crystal; system; functional; remark; C_Q (e²qQ/h) of ⁶⁷Zn [MHz]; electric field gradient asymmetry parameter
amorphous oxide of Ga and Zn in the atomic ratio 1:5; "Zn atom (bonded to 4 O; to 3 O without the defect; 3.91 Å from the defect) at an O vacancy holding two H (charge 0; as two H on metals; the missing O was bonded to 1 Ga and 3 Zn; nearest metals Zn at 1.6 Å, Ga at 2.0 Å, Zn at 2.2 Å, Zn at 2.3 Å and Ga at 3.3 Å)"; r2SCAN meta-GGA; "such values missed their lab check; a learned potential made the glass"; -38.5; 0.48